Computed values

At the r2SCAN level, MnCrP₂ in Pmc2₁, no. 26 shows a chromium 3d occupation number per atom of 5.1, a normalized first moment of the occupied Cr 3d projected density of states about EF of -2.62 eV, a manganese 3d occupation number per atom of 5.7, a normalized first moment of the occupied Mn 3d projected density of states about EF of -3.08 eV, a phosphorus 3p occupation number per atom of 3.8 and a normalized first moment of the occupied P 3p projected density of states about EF of -4.13 eV. At the r2SCAN+U+rVV10 level, Tl₂Ni(H₂P₂O₇)₂·2H₂O in P-1, no. 2 shows a thallium 6s occupation number per atom of 1.9, an occupied Tl 6s band center relative to the valence band maximum of -2.06 eV, a thallium 6p occupation number per atom of 0.4, an occupied Tl 6p band center relative to the valence band maximum of -3.32 eV, a nickel 3d occupation number per atom of 8.2 and an occupied Ni 3d band center relative to the valence band maximum of -1.76 eV. At the r2SCAN+rVV10 level, InPO₃ in P-42₁c, no. 114 shows an indium 5s occupation number per atom of 1.8, an occupied In 5s band center relative to the valence band maximum of -2.06 eV, an indium 5p occupation number per atom of 0.6, an occupied In 5p band center relative to the valence band maximum of -4.16 eV, a phosphorus 3p occupation number per atom of 1.1 and an occupied P 3p band center relative to the valence band maximum of -7.57 eV. According to r2SCAN+rVV10, Ca₂AgTlCl₆ in R3, no. 146 has a thallium 6s occupation number per atom of 2.0, an occupied Tl 6s band center relative to the valence band maximum of -3.08 eV, a thallium 6p occupation number per atom of 0.8, a silver 4d occupation number per atom of 9.9, an occupied Ag 4d band center relative to the valence band maximum of -1.19 eV and a chlorine 3p occupation number per atom of 5.7. According to r2SCAN, BaIn2(P2O7)2 in C2/c has a barium 5p occupation number per atom of 6.0, an occupied Ba 5p band center relative to the valence band maximum of -10.44 eV, an indium 5s occupation number per atom of 0.5, an occupied In 5s band center relative to the valence band maximum of -6.32 eV, an indium 5p occupation number per atom of 0.7 and an occupied In 5p band center relative to the valence band maximum of -4.66 eV. At the r2SCAN level, Ca2GeS4 in P21 shows a germanium 4s occupation number per atom of 1.2, an occupied Ge 4s band center relative to the valence band maximum of -9.88 eV, a germanium 4p occupation number per atom of 2.3, a sulfur 3p occupation number per atom of 5.0 and an occupied S 3p band center relative to the valence band maximum of -1.79 eV. At the r2SCAN+rVV10 level, C₁₂H₁₆N₄O₆S in P2₁, no. 4 shows a nitrogen 2p occupation number per atom of 3.3, an occupied N 2p band center relative to the valence band maximum of -4.79 eV, a sulfur 3p occupation number per atom of 3.9 and an occupied S 3p band center relative to the valence band maximum of -3.07 eV. At the r2SCAN level, GaAg₉S₆ in P1, no. 1 shows a silver 4d occupation number per atom of 9.8, an occupied Ag 4d band center relative to the valence band maximum of -3.62 eV, a gallium 4s occupation number per atom of 0.9, an occupied Ga 4s band center relative to the valence band maximum of -8.18 eV, a gallium 4p occupation number per atom of 1.8 and a sulfur 3p occupation number per atom of 4.9. At the r2SCAN level, ZnPt₂TiLa in I-4m2, no. 119 shows a lanthanum 5d occupation number per atom of 2.2, a normalized first moment of the occupied La 5d projected density of states about EF of -2.70 eV, a lanthanum 4f occupation number per atom of 0.2, a normalized first moment of the occupied La 4f projected density of states about EF of -2.32 eV, a titanium 3d occupation number per atom of 2.8 and a normalized first moment of the occupied Ti 3d projected density of states about EF of -2.13 eV. According to r2SCAN, Ac₂Cs₅F₁₂ in C2/m, no. 12 has a cesium 5p occupation number per atom of 5.9, a normalized first moment of the occupied Cs 5p projected density of states about EF of -4.93 eV, an actinium 6d occupation number per atom of 0.9, a normalized first moment of the occupied Ac 6d projected density of states about EF of -1.64 eV, an actinium 5f occupation number per atom of 0.4 and a normalized first moment of the occupied Ac 5f projected density of states about EF of -1.13 eV. At the r2SCAN+U level, Re₃Cu₄CaSr₈O₂₄ in Pm-3m, no. 221 shows a copper 3d occupation number per atom of 9.1, an occupied Cu 3d band center relative to the valence band maximum of -3.69 eV, a rhenium 5d occupation number per atom of 3.8, an occupied Re 5d band center relative to the valence band maximum of -5.98 eV, an oxygen 2p occupation number per atom of 5.1 and an occupied O 2p band center relative to the valence band maximum of -2.79 eV. According to r2SCAN+U, Ag₂VO₈P₂ in P2₁/c, no. 14 has an oxygen 2p occupation number per atom of 5.0 and an occupied O 2p band center relative to the valence band maximum of -4.30 eV.